crystal	space group	method	result
rhombohedral OPYZn	R-3m	r2SCAN	directionally averaged linear thermal expansion coefficient αL at 1000 K 11.6 ppm/K; directionally averaged linear thermal expansion coefficient αL at 1300 K 11.6 ppm/K
orthorhombic chromium vanadate	-	r2SCAN+U	directionally averaged linear thermal expansion coefficient αL at 1000 K 6.4 ppm/K; directionally averaged linear thermal expansion coefficient αL at 1300 K 6.6 ppm/K
Ti5Ge3O	P63/mcm	r2SCAN	directionally averaged linear thermal expansion coefficient αL at 1000 K 11.6 ppm/K
orthorhombic Cu2S3Si	Cmc2_1	r2SCAN	directionally averaged linear thermal expansion coefficient αL at 1000 K 12.7 ppm/K; directionally averaged linear thermal expansion coefficient αL at 1300 K 12.8 ppm/K